Computed values

- SiO2 in P3121, α-quartz structure, in tension along [0001], other stresses relaxed: r²SCAN strain energy (at 27.5% tensile strain) 341.4 meV/atom, strain energy (at 30% tensile strain) 415.6 meV/atom, strain energy (at 32.5% tensile strain) 497.8 meV/atom, strain energy (at 35% tensile strain) 587.9 meV/atom, strain energy (at 37.5% tensile strain) 685.7 meV/atom, strain energy (at 40% tensile strain) 790.9 meV/atom
- fluorine-on-oxygen substitutional defect in InGaZnO₄ (amorphous, 270 K/ps cooling), original O-site coordination: 1 Ga + 2 In at 1.80, 2.16 and 2.17 Å, respectively: DD-PBE0 (remark: a learned potential made the glass; not checked against measurements; one site in one model) transition level below conduction band (+1/-1) 0.14 eV
- clean Mo(110) single-crystal surface, ordered monolayer of the carboxylic acid C13H23F3O2 (R-COOH → RCOO* + ½ H2, R = 12,12,12-trifluorododecyl), 4.77 molecules/nm², 1 per cell: rev-vdW-DF2 (remark: this kind of calculation missed its lab check; a carboxylate has bent over, and binds through its carbon too) monolayer thickness (from the uncoated surface's top atom to the molecules', not counting H) 15.9 Å
- a-HfO₂ slab with 6.7 surface OH per nm², reaction Ru(tmm)(CO)3 → Ru(tmm)(CO)2* + CO (Ru(tmm)(CO)3 = tricarbonyl(trimethylenemethane)ruthenium) at a full inhibitor layer of butylphosphonic acid (bound by BuPO3H2 + OH* → PC4H10O3* + H2O; 3.3 per nm²), slab cell with a surface area of 1.19 nm²: r²SCAN+rVV10 (remark: an unconfirmed saddle; one patch of a glass that a learned potential made) reacting Ru-O distance at the transition state 2.74 Å, reacting Ru-C distance at the transition state 2.94 Å
- amorphous Al2O3 with 7.2 OH per nm², reaction O-H* + Hf(NO3)4 → O-Hf(NO3)3* + HNO3, 1.11 nm² cell: r²SCAN+rVV10 (remark: one patch of a glass that a learned potential made; other bonds change too; the slab has a lower form) length of the new Hf-O bond in the product 1.85 Å
- bare Ru(0001), band of the antisymmetric deformation of CH3 bonded to Ru and Si (the lower in wavenumber of 2 such; 2 modes per cell) at the reacting site before the step Cl* + SiMe3* → SiMe3Cl (earlier: SiMe3Cl dissociates at its bond to Cl), 1.0 nm² cell: rev-vdW-DF2 (remark: not checked against measurements) infrared intensity (per cell, field normal to the surface) 3.0 km/mol
- RhAl in No. 221, free-standing (100) slab, 0.74 nm thick,, 5 atomic layers thick, Al-terminated top and bottom, current in the [011] direction at 300 K: PBEsol on rescaled r²SCAN geometries (remark: not checked against measurements; functionals differ widely on its moments) ballistic conductance per width (Fermi level shifted by -0.2 eV) 4.63 G₀/nm, ballistic conductance per width (Fermi level shifted by -0.1 eV) 5.95 G₀/nm, ballistic conductance per width (Fermi level shifted by +0.1 eV) 8.26 G₀/nm, ballistic conductance per width (Fermi level shifted by +0.2 eV) 11.0 G₀/nm
- gas-phase dissociative electron attachment e⁻ + VO(OMe) → V(OMe) + O⁻: r²SCAN-D4//ωB97X-D3(BJ) (remark: not checked against measurements) thermochemical threshold energy at 0 K 4.94 eV
- amorphous Si₃N₄ film surface with NH₂ and NH site densities of 4.3 and 4.3 nm⁻², respectively, (ethylcyclopentadienyl)(pyrrolyl)ruthenium adsorbed, slab cell with a surface area of 1.16 nm²: transition-state theory on HSE06-D3(BJ)//r²SCAN+rVV10 (remark: not checked against measurements; one patch of a glass that a learned potential made; the slab has a lower form) Arrhenius activation energy of molecular desorption (250 °C) 0.93 eV, log10 of the rate constant of molecular desorption in s⁻¹ (150 °C) 6.8, log10 of the rate constant of molecular desorption in s⁻¹ (250 °C) 9.0, log10 of the rate constant of molecular desorption in s⁻¹ (350 °C) 10.4, log10 of the rate constant of molecular desorption in s⁻¹ (450 °C) 11.4
- amorphous Ta2O5 with 4.7 OH per nm², dichlorobis(cyclopentadienyl)hafnium adsorbed, 1.27 nm² cell, gas at 10 Pa: transition-state theory on rev-vdW-DF2//r²SCAN+rVV10 (remark: not checked against measurements; one patch of a glass that a learned potential made; the slab has a lower form) log10 of the equilibrium fractional coverage by the intact molecule, ignoring reactions (250 °C) -3.0
- scandium-doped wurtzite GaN (50% of cation sites), (0001) film, equibiaxial strain -3%, one SQS realization (Ga₂₄Sc₂₄N₄₈), lowest unconstrained path found for polarization switching in 48 f.u.: r²SCAN+rVV10 volume per cation site (at the transition state) 25.31 Å³, c/a ratio (at the transition state) 1.654, calculated band gap (at the transition state) 3.03 eV
- GaN in No. 186, Ga-site Be at an IDB* on the (10-10) plane, net charge -1 e: r²SCAN (remark: not checked against measurements) segregation energy (on the site nearest the fault plane, negative if bound) -0.148 eV